CdHgZnSe3 (space group Cm) / DFT-r2SCAN / ρ_calc 6.344 g/cm³ / average nearest-neighbour interatomic distance 2.524 Å / a 14.04 Å / lattice constant b 4.215 Å / cell parameter along the c axis 6.021 Å / angle between the a and c axes of the conventional cell 115.3 deg
Mg₄Cl₃FAt₄ (space group I-42m, No. 121) / HSE06+D3 / ρ_calc 5.297 g/cm³ / average nearest-neighbour interatomic distance 2.604 Å / a 5.946 Å / cell parameter along the c axis 18.84 Å / avg. NN distance at the Mg site (4 neighbors) 2.523 Å
Cd₂Br₅Cl (space group C2, No. 5) / DFT-PBEsol / ρ_calc 3.818 g/cm³ / average nearest-neighbour interatomic distance 2.532 Å / a 12.03 Å / lattice constant b 6.126 Å / cell parameter along the c axis 9.300 Å / angle between the a and c axes of the conventional cell 123.2 deg
Ti₃CoIr₂Al₆ (space group Cmmm, No. 65) / DFT-r2SCAN / ρ_calc 7.152 g/cm³ / average nearest-neighbour interatomic distance 2.590 Å / a 4.072 Å / lattice constant b 12.21 Å / cell parameter along the c axis 6.993 Å / average distance d_avg from Co to the 8 nearest atoms 2.521 Å